Computed values

When Rh2BiSb [P-6m2, No. 187] is calculated with r2SCAN meta-GGA, the interband contribution to ε2 at 3 eV is 8.8 and the interband contribution to ε2 at 5 eV is 9.9.
We ran r2SCAN meta-GGA on SrZnIn [Pnma] and found that its interband contribution to ε2 at 0.5 eV is 29, its interband contribution to ε2 at 0.75 eV is 30, its interband contribution to ε2 at 1 eV is 30, its interband contribution to ε2 at 1.25 eV is 21, its interband contribution to ε2 at 1.5 eV is 23 and its interband contribution to ε2 at 2 eV is 25.
When CeCo2P2 [I4/mmm, No. 139] is calculated with r2SCAN meta-GGA, the interband contribution to ε2 at 3 eV is 13 and the interband contribution to ε2 at 5 eV is 9.7.
When SrLaPd2As2 [P-3m1, No. 164] is calculated with r2SCAN meta-GGA, the interband contribution to ε2 at 3 eV is 9.2 and the interband contribution to ε2 at 5 eV is 6.4.
When Zr6SnBi2 [P-62m] is calculated with r2SCAN meta-GGA, the interband contribution to ε2 at 3 eV is 14 and the interband contribution to ε2 at 5 eV is 8.9.
When CaGa2Ge [Pnma, No. 62] is calculated with r2SCAN meta-GGA, the interband contribution to ε2 at 3 eV is 19 and the interband contribution to ε2 at 5 eV is 6.3.
When SrMg2Pt2 [I4/mmm] is calculated with r2SCAN meta-GGA, the interband contribution to ε2 at 3 eV is 10 and the interband contribution to ε2 at 5 eV is 3.6.
When YIr2Ga2 [I4/mmm, No. 139] is calculated with r2SCAN meta-GGA, the interband contribution to ε2 at 0.5 eV is 65, the interband contribution to ε2 at 0.75 eV is 38, the interband contribution to ε2 at 1 eV is 20, the interband contribution to ε2 at 1.25 eV is 15, the interband contribution to ε2 at 1.5 eV is 20 and the interband contribution to ε2 at 2 eV is 20.